r2SCAN+rVV10 predicts that Hf0.5Zr0.5O2 in the polar orthorhombic Pca2_1 phase ((011) epitaxial film, -1% biaxial strain, alloy modeled by one Hf16Zr16O64 SQS) has an effective coordination number around Hf of 6.8, an average bond length of Hf of 2.127 Å, an effective coordination number around Zr of 6.8, an average bond length of Zr of 2.140 Å, an effective coordination number around O of 3.4 and an average bond length of O of 2.132 Å.

r2SCAN+rVV10 gives non-ferroelectric orthorhombic HfO2 with Pbcn symmetry (in-plane lattice fixed to the polar phase's (001) plane at 0% biaxial strain, most stable orientation of this phase) an effective coordination number around Hf of 5.9, an average bond length of Hf of 2.092 Å, an effective coordination number around O of 2.9 and an average bond length of O of 2.092 Å.